Within HSE06, beta-CoSO4 is found to have a largest sphere-integrated Co moment magnitude of 2.62 μ_B. In experiments on it, the ordered moment is 3.84 μB (β, for Co, 4.2 K, neutron diffraction).

Ti2V2In in I4/mmm was studied in r²SCAN, where its g(EF) equals 0.87 per eV per atom.

Within r²SCAN+U shifted to the HSE06 gap, Ni2HfGeO6 in R3 is found to have a refractive index for 589 nm light polarised normal to the c axis of 2.06 and a refractive index for 589 nm light polarised parallel to the c-axis of 2.04.

Within HSE06, CaCeBr6 in C2/m is found to have a computed minimum direct band gap of 2.38 eV and a computed Eg^SOC of 2.24 eV.